We ran PBEsol on r2SCAN geometries on an extra Mg atom in amorphous GeO2 (charge +2, mean over cells) (remark: not checked against measurements; a learned potential made the glass) and found that its energy barrier to migrate 10 Å from the most stable site is 1.28 eV.
When an In atom (bonded to 6 O; 2.87 Å from the defect) at an O vacancy holding two H (charge +2; as one H on metal and a hydroxyl; the missing O was bonded to 2 In and 2 Zn; nearest metals Zn at 1.7 Å, Zn at 1.9 Å, In at 2.9 Å, In at 3.4 Å and Ga at 3.5 Å) in amorphous phase of InGaZnO₄ (270 K/ps quench) is calculated with HSE06 on r2SCAN geometries (remark: such values missed their lab check, which had only other elements; a learned potential made the glass; includes a lasting rearrangement of the glass), the ¹¹⁵In quadrupolar coupling constant C_Q is 296 MHz.
We ran HSE06 on r2SCAN geometries on a Ga atom (bonded to 4 O at 1.83 to 1.92 Å) in a-GaZnO (Ga:Zn = 5:1) (sample 2, generated by quenching, no defect introduced) (remark: such values missed their lab check; a learned potential made the glass) and found that its nuclear quadrupole coupling constant C_Q of ⁷¹Ga is -11.7 MHz.
When N on the O site adjacent to Zn on the In site in cubic indium oxide (charge +1, C1 symmetry, atom: the defect's N, with 1 O, 1 Zn and 2 In as neighbours) is calculated with r2SCAN, the highest local vibrational mode (LVM) frequency with only this atom allowed to move is 753 cm^-1, the Einstein wavenumber along the intermediate principal axis (all other atoms fixed) is 417 cm^-1 and the Einstein wavenumber along the softest principal axis (all other atoms fixed) is 345 cm^-1.
When gaseous PbH⁻ (triplet, anion of: lead monohydride) is calculated with ωB97X-D3(BJ), the Hirshfeld charge q(Pb) is -0.77 e, the Hirshfeld charge q(H) is -0.23 e, the Pb Hirshfeld spin population is 1.96 and the H Hirshfeld spin population is 0.04.
When the gas-phase insertion SnCl4 + SiCl2 → Sn(SiCl3)Cl3 is calculated with ωB97X-D3(BJ), the ΔS_r(T = 298 K, P = 1 bar) is -162.1 J/(mol K) and the reaction zero-point energy change ΔE_ZPE is 6.0 kJ mol⁻¹.
We ran scalar-relativistic ωB97M-V on an isolated pair of neutral Ru and Ba atoms (lowest electronic state found, head-on collision, by centre-of-mass energy) (remark: not checked against measurements) and found that its internuclear separation at closest approach for E = 1000 eV is 0.718 Å and its internuclear separation at closest approach for E = 3000 eV is 0.519 Å.
We ran HSE06 on a substitutional Re dopant in Ge (germanium) (remark: a further charge may be stable; this method missed its lab check) and found that its highest stable charge state is 0.00 e and its lowest value of q among the stable charge states is -1 e.
We ran r2SCAN on r2SCAN+rVV10 geometries on a C atom (bonded to 3 H and Pt; C-Pt 2.03 Å; one of 2 alike) of intact adsorbed Pt(MeCp)Me3 on bare Ir(111) surface (adsorbate coverage of 0.98 per nm²) (remark: a charge-transfer final state, so the main line may lie higher) and found that its Bader charge on C in the core-hole state, including the charge of the hole is -1.05 e and its screening electrons gained by the adsorbate with the core hole (Bader count, which overstates charge transfer) is 0.89.
When the isolated neutral Zn–Br diatomic system (lowest electronic state found, relative to the separated-atom limit) is calculated with scalar-relativistic CCSD(T) (remark: not checked against measurements), the interaction energy ΔE_int at 0.35 Å is 4622.3 eV, the interaction energy ΔE_int at 0.4 Å is 3196.7 eV, the interaction energy ΔE_int at 0.45 Å is 2301.2 eV, the interaction energy ΔE_int at 0.5 Å is 1678.0 eV, the interaction energy ΔE_int at 0.6 Å is 939.1 eV and the interaction energy ΔE_int at 0.7 Å is 545.6 eV.
When an O atom (bonded to C; one of 3 alike) of gaseous tricarbonyl(1,3-cyclohexadiene)ruthenium (Ru(chd)(CO)3) (gas phase, single molecule) is calculated with PBEsol ΔSCF on r2SCAN+rVV10 geometries (remark: its lab check passed, but lacked some of these elements), the O 1s photoelectron peak position on a vacuum-referenced binding-energy scale calibrated with one experimental line is 539.19 eV and the O 1s core-level shift with respect to O bound to 2 H atoms in gaseous H₂O is -0.71 eV.
We ran rev-vdW-DF2 on a single Cr atom adsorbed on clean TiN(111) with Ti as the outermost layer (remark: the same calculation in r2SCAN+rVV10 missed its lab check on metal adatoms; the program warned about an electronic state) and found that its energy of adsorption from the free atom (negative for stable adsorption) is -3.215 eV.